HSEsol run on tetragonal SrCa2Cd (P4mm, #99) finished: theoretical energy band gap = 0.00 eV
r2SCAN+rVV10 run on trigonal Ni8LiCu3 (P-3m1, #164) finished: theoretical energy band gap = 0.00 eV
HISS run on orthorhombic Ga3AlBSb5 (Imm2, #44) finished: theoretical energy band gap = 0.78 eV
DD-PBE0 run on hexagonal ordered AgAl0.5Ga0.5O2 (P-6m2, #187), m/n superlattice, m = 2, n = 2 finished: theoretical energy band gap = 2.34 eV
HSE run on GeSi3 (Pmmn), +3% biaxial strain in the (001) plane finished: theoretical energy band gap = 0.64 eV
r2SCAN+SOC run on trigonal Zn3Se2Te (P3m1, #156) finished: theoretical energy band gap = 0.76 eV
SCAN run on cubic ordered Sr0.75Ca0.25O (Pm-3m, #221) finished: theoretical energy band gap = 3.76 eV
HSE run on orthorhombic NbCr2C2N (Amm2, #38) finished: theoretical energy band gap = 0.00 eV
DD-RSH-CAM run on monoclinic YLuTa2O8 (C2, #5) finished: theoretical energy band gap = 7.09 eV
HSE run on trigonal W4V2CN5 (P3m1, #156) finished: theoretical energy band gap = 0.00 eV
AM05 run on NbTa3 (Immm), at 8 GPa finished: theoretical energy band gap = 0.00 eV
DD-PBE0 run on MgNbVO2F8 (Cm), +3.6% uniaxial strain along [100] finished: theoretical energy band gap = 7.67 eV